Computed values

Within HSE06, near-interface oxygen vacancy in a-SiO2/a-InGaZnO4, structural model 2 (5.2 Å deep in the a-InGaZnO4 layer measured from interface 1, bonded to 1 Ga, 1 In and 2 Zn) (remark: one site in one model; the glass itself may hold the carrier; a nearby site is lower; a lower state of another sort isn't counted; not converged with the cell's size; a lower structure may be missing; this method missed its lab check) is found to have a thermodynamic transition level ε(+2/0) relative to the valence band maximum of amorphous InGaZnO4 of 2.57 eV, a trap level (+2/0) below E_C of a-InGaZnO4 of 0.06 eV, a thermodynamic transition level ε(+2/0) relative to the valence band maximum of amorphous SiO2 of 4.02 eV and a trap level (+2/0) below E_C of a-SiO2 of 3.46 eV.
interstitial H near the a-Al2O3/a-InGaZnO4 interface (host a-Al2O3, depth from interface 2: 0.1 Å, bonded neighbors: 1 O at q = +1, 1 Ga at q = -1) was studied in HISS (remark: one site in one model; one charge is only metastable; its depth differs with its charge; the same calculation in HSE06 missed its lab check), where its thermodynamic transition level ε(+1/-1) relative to the valence band maximum of amorphous InGaZnO4 equals 4.57 eV.
Within TASK, Si_Hf near the a-HfO2/a-InGaZnO4 interface (layer: amorphous HfO2, distance from interface 2: 2.5 Å, bonded atoms: 6 O) (remark: one site in one model; the glass itself may hold the carrier; includes a wider rearrangement of the stack; the same calculation in HSE06 missed its lab check) is found to have a thermodynamic transition level ε(+2/0) relative to the valence band maximum of amorphous InGaZnO4 of 0.41 eV.